DFT results

compound	space group	system	functional	remark	result
CaNiSb$_{2}$	P4/nmm	neutral V$_{\mathrm{Sb}}$ (4-fold site), pure-element reservoirs, 32-atom supercell	BLYP	doubtful: it includes the strain energy of another functional's geometry	defect formation energy 1.70 eV
CdZn$_{3}$Se$_{2}$Te$_{2}$	R3m	-	hybrid DFT (HSE06)	-	lattice constant a 4.269 Å; lattice constant c 41.81 Å
Y$_{2}$Cu$_{2}$GeSn	P3m1	-	DFT-PBEsol	-	density of states within about 0.2 eV of the Fermi level 0.171 states/eV per atom; shear modulus (Hill average) 59.96 GPa; Young's modulus (Hill average) 148.1 GPa; elastic constant C11 181.4 GPa; elastic constant C12 68.95 GPa; elastic constant C13 56.73 GPa
Rb$_{3}$CrH$_{6}$	Fm$\bar{3}$m	(110) surface plane, 12.3 Å thick layer	hybrid DFT (HSE06)	-	largest spin moment on one atom 2.426 μB
trirutile NiTa$_{2}$O$_{6}$	-	-	DFT (r2SCAN)	doubtful: two programs disagree under PBEsol	calculated widest gap near the Fermi level 2.406 eV; calculated gap between filled and empty levels 2.406 eV
Ga3As2Sb	P31m	(10-10) surface, 18.5 Å film	HISS	-	calculated smallest direct gap 1.380 eV
TaRuPt$_{2}$	P4/mmm	W$_{\mathrm{Ta}}$, site fraction 1/8	r²SCAN+rVV10+SOC	-	density of states within about 0.4 eV of the Fermi level 0.509 states/eV per atom
YLuO3	Cm	N substituting for O (site 7 of 9), 1 in 18	hybrid DFT (HSE06)	-	substitution energy 5.94 eV
FeWO4Cl	P4/nmm	sheet, 1 layer	TASK	not the ground state	ionization potential 8.85 eV
ZrNb$_{2}$Te$_{6}$	C2/m	sheet, layer count 1	r²SCAN+rVV10	-	calculated band gap 0.00 eV
Si3C	P-6m2	O substituting for C, 1 in 8	DFT (LDA)	-	density of states within about 0.4 eV of the Fermi level 0.149 states/eV per atom
Y$_{2}$Sc$_{4}$Sn$_{3}$O$_{2}$	I4/mmm	-	DFT (r2SCAN)	-	calculated band gap 0.00 eV
KHS	R3m	Na$_{\mathrm{K}}$, site fraction 1/12	MS0	doubtful: it includes the strain energy of another functional's geometry	substitution energy 0.51 eV
Sc6WSb2	P-62m	(10-10) surface, 19.6 Å film	r²SCAN+SOC	-	work function 3.09 eV
Ru$_{3}$Rh$_{3}$Co$_{2}$	R$\bar{3}$m	(11$\bar{2}$0) surface plane, 4.0 Å thick layer	DFT-PBEsol	-	work function 4.46 eV
Ba$_{2}$TiSnO$_{6}$	Fm$\bar{3}$m	-	DFT-PBEsol	-	shear modulus (Hill average) 103.6 GPa; Young's modulus (Hill average) 257.3 GPa; energy of mixing from BaTiO3 and BaSnO3 in the P4mm structure -7.581 meV/atom; Poisson's ratio (Hill average) 0.241; longitudinal speed of sound in a polycrystal 6.715 km/s; transverse speed of sound in a polycrystal 3.920 km/s
PbSnSe$_{2}$	P$\bar{1}$	-	DFT-PBEsol	-	lattice constant a 4.259 Å; lattice constant b 7.385 Å; lattice constant c 11.25 Å
NbPt$_{6}$Sn	P4/mmm	-	hybrid DFT (HSE06)	-	density of states within about 0.4 eV of the Fermi level 0.436 states/eV per atom
Ti5MnPt6	Immm	(001) surface, 5.9 Å film	BEEF-vdW	doubtful	calculated band gap 0.00 eV
Ca3Ag2Zn	P4/mmm	Zr substituting for Ca (next to 4 Ag and 4 Zn), 1 in 12	DFT (LDA)	doubtful: it includes the strain energy of another functional's geometry	substitution energy 0.17 eV
Sc$_{2}$Ge$_{3}$S$_{3}$Te$_{3}$	R3m	-	DFT (r2SCAN)	-	density of states within about 0.4 eV of the Fermi level 0.240 states/eV per atom
CsRbAuP	P21/m	-	r²SCAN+D4	-	calculated widest gap near the Fermi level 0.973 eV; calculated gap between filled and empty levels 0.973 eV
Bi$_{3}$SbS$_{6}$	-	(110) film, thickness: approx. 8 Å, indexing: ordered cell, substitution: Te for outermost S	HSEsol	-	calculated band gap 0.88 eV
CoAsS	P2$_{1}$3	-	HLE17	-	onset of strong absorption (10 per μm) 1.331 eV; reflectance at 589 nm 53.20 %; refractive index at 589 nm 4.497; extinction coefficient at 589 nm 2.866; refractive index at 193 nm 1.120; extinction coefficient at 193 nm 2.013